formula & space group & system & observed & method & remark & result \\
\hline
Hf$_2$N$_3$Ti & Immm, No. 71 & (001) slab, 18.7 Å film & - & PBEsol & - & work function φ 3.54 eV \\
Al$_2$CuIr & Cmme, No. 67 & neutral antisite copper on the iridium sublattice, 32-atom cell, from the pure elements & - & optB86b-vdW & doubtful: it includes the strain energy of another functional's geometry & formation energy 2.84 eV \\
Ge$_2$LaNi$_2$ & I4/mmm, No. 139 & - & - & PBEsol & - & formation enthalpy -0.72 eV atom⁻¹ \\
PdPtSi$_2$ & Pmn2$_1$, No. 31 & (100) slab, 5.3 Å film & - & PBEsol & - & surface formation energy 1.65 J m-2 \\
HfVSe4 & C2/m & - & - & PBEsol & doubtful: it includes the strain energy of another functional's geometry & formation enthalpy -0.99 eV atom⁻¹ \\
Ta5AuS & F-43m & Te substituting for S, 1 in 4 & - & PBE & - & density of electronic states g(E) within roughly 0.4 eV on either side of the Fermi level 0.581 states/eV per atom \\
GaLu$_3$O$_6$ & R$\bar{3}$, No. 148 & neutral oxygen vacancy (site 1 of 2), 40-atom cell & - & r2SCAN & - & mean outward NN displacement Δr around the defect -0.064 Å; maximum displacement of a host atom from its unrelaxed position 0.605 Å \\
S$_2$SeSn$_2$Te & P3m1, No. 156 & - & - & vdW-DF-C09 & - & density of electronic states g(E) within roughly 0.4 eV on either side of the Fermi level 0.251 states/eV per atom \\
CGa$_2$S & P3m1, No. 156 & neutral gallium vacancy (4-fold site), under +2% of biaxial strain in the (0001) plane (on the ordered crystal's own axes), 36-atom cell, from the pure elements & - & PBE & doubtful & formation energy 2.92 eV \\
ordered TlSe$_{0.25}$S$_{0.75}$ & Fmm2, No. 42 & - & - & rev-vdW-DF2 & - & formation enthalpy -0.32 eV atom⁻¹ \\
AuGaSTe & R3m, No. 160 & - & - & CHGNet 0.3.0 (machine-learned potential) & - & average volume per atom 26.4 Å³/atom \\
In2Ga3AlP6 & Cm & - & - & HSE06 & - & theoretical band gap 2.11 eV \\
orthorhombic platinum monosilicide & Pnma, No. 62 & (010) slab, 7.3 Å film & PtSi (Pnma): work function 5.4 eV (approximate mid-value of reported values) & RPBE & - & work function φ 4.77 eV \\
AgCoGaO$_3$ & Pmn2$_1$, No. 31 & (100) slab, 4.0 Å film & - & PBE & - & magnetic moment 0.52 Bohr magnetons per atom \\
HP3-silicon(IV) sulfide & - & (110) slab, 9.5 Å film & - & PBEsol & - & electron affinity χ 4.31 eV \\
Pd2SnGe & Pmn21 & - & - & r2SCAN+rVV10 & doubtful: it includes the strain energy of another functional's geometry & formation enthalpy -0.48 eV atom⁻¹ \\
dinickel boride & I4/mcm, No. 140 & (101) slab, 8.0 Å film & - & PBEsol & - & work function φ 4.96 eV \\
RuB2 & Pmmn & (100) surface, 8.5 Å film & - & PBE & - & work function φ 5.05 eV \\
manganous chloride & Ccce, No. 68 & neutral manganese vacancy, 24-atom cell, Mn-rich & - & r2SCAN+rVV10 & doubtful: it includes the strain energy of another functional's geometry & formation energy 4.93 eV \\
copper thiochromite & I4$_1$/amd, No. 141 & neutral antisite copper on the chromium sublattice, 28-atom cell & - & PBEsol & - & density of electronic states g(E) within roughly 0.4 eV on either side of the Fermi level 0.466 states/eV per atom; near-E$_F$ spin polarization 58.66 %; total spin moment m$_s$ of the cell 15.64 μB; max. atomic spin moment m$_s$ 2.380 μB \\
elemental potassium & - & slab model of the (0001) surface, about 8 Å thick, with Na for the outermost K & - & PBE & - & avg. NN distance r$_{NN}$ 3.614 Å; thickness d from the bottommost to the topmost atom 2.404 Å \\
Ti2NbCN2 & Immm & - & - & SevenNet-l3i5 (machine-learned potential) & - & formation enthalpy -1.28 eV atom⁻¹ \\
Re$_2$Ta & I4/mmm, No. 139 & niobium replacing rhenium, 1 in 18 & - & PBEsol & doubtful: the k-mesh, or the interpolation on it, may be too coarse & density of electronic states g(E) within roughly 0.4 eV on either side of the Fermi level 0.633 states/eV per atom \\
rhombohedral tetraboron carbide & - & neutral boron vacancy (next to 5 B and 1 C), 30-atom cell & - & PBEsol & - & mean outward NN displacement Δr around the defect 0.063 Å; maximum displacement of a host atom from its unrelaxed position 0.181 Å \\